DFT results

InAlBAs3 (Pmn21); r²SCAN+D3(BJ)-ATM; volume: 21 Å³ per atom
NiCu5 intermetallic (C2/m, No. 12); SevenNet-l3i5 (machine-learned potential); volume: 12 Å³ per atom
V2Ga3 (C2/m); HSE12; volume: 14 Å³ per atom
Ru3Ir2Ag (P3m1); r2SCAN; volume: 14 Å³ per atom
Ni6GeSi2 (P-6, No. 174); PBEsol; volume: 11 Å³ per atom
HfCoGa5 intermetallic (P4/mmm, No. 123); r²SCAN+rVV10; volume: 16 Å³ per atom
La2OTe2 (Ibam, No. 72); TM; volume: 28 Å³ per atom
Na2InGaSe4 (sodium indium gallium selenide) (I-4, No. 82); HSE06; volume: 29 Å³ per atom